Simulation summary

1. SrAs₃ in C2/m: r²SCAN volume 25.5 Å³ per atom
2. Ca₃MnO₄ in C2/m, temperature: 300, mass of: Mn, mass: 40.1: Boltzmann equation in the hybrid HSE06, with Mn's mass set to 40.1 (remark: without scattering by spins) lattice thermal conductivity along b at 300 K by the Boltzmann equation in HSE06, with one element's mass changed 5.78 W/(m K), lattice thermal conductivity along c at 300 K by the Boltzmann equation in HSE06, with one element's mass changed 4.42 W/(m K)